DFT results

| formula | space group | theory | formation energy from the elements [eV/atom] |
|---|---|---|---|
| BaFe2TiO6 | R3m | r2SCAN+U | -2.48 |
| Fe3Sn6Sb | C2/m, #12 | r²SCAN | 0.23 |
| Sc2BiTe | P63/mmc, #194 | r²SCAN | -1.09 |
| ZnV3O7 | Pnma, #62 | r2SCAN+U | -2.29 |